r2SCAN+rVV10 predicts that a loss peak (mostly the O-H stretch of OH bonded to Hf; the lower in wavenumber of 2 such) in the infrared difference spectrum (after less before, reacting groups only, field normal to the surface, 20 cm-1 line width) of the step Hf-O-H* + SiH(NMe2)3 → Hf-O-SiH(NMe2)2* + HNMe2 (earlier: HfCl4 binds at O-H and loses Cl as HCl, then H2O replaces the grafted group's Cl with OH, releasing HCl (three times)) on (101) surface of α-cristobalite SiO2 with 4.9 Q³ silanols/nm² (1.6 nm² surface cell) (remark: not checked against measurements; the product may have lower forms) has an infrared intensity lost (per cell, as that of one line of the same height) of 15 km/mol.

r2SCAN+rVV10 predicts that a loss peak (mostly the O-H stretch of OH bonded to Al and In) in the infrared difference spectrum (after less before, reacting groups only, field normal to the surface, 20 cm-1 line width) of the step O-H* + O-AlMe2* → (O)2AlMe* + CH4 (earlier: AlMe3 monomer binds at O-H and loses Me as CH4) on amorphous InGaZnO4 with 6.9 OH/nm² (1.2 nm² surface cell) (remark: not checked against measurements; one small patch, and a learned potential made the glass; noisy force constants; the product may have lower forms) has an infrared intensity lost (per cell, as that of one line of the same height) of 19 km/mol.

r2SCAN+rVV10 gives a loss peak (mostly the Si-H stretch of SiH bonded to Ge and two Si) in the infrared difference spectrum (after less before, reacting groups only, field normal to the surface, 20 cm-1 line width) of the step BH3(g) → BH2* + H* (at two bonded surface atoms (bare Ge and bare Ge)) on H/Si(110) (H-capped everywhere but the reacting site) (1.3 nm² surface cell) (remark: not checked against measurements; the product may have lower forms) an infrared intensity lost (per cell, as that of one line of the same height) of 10 km/mol.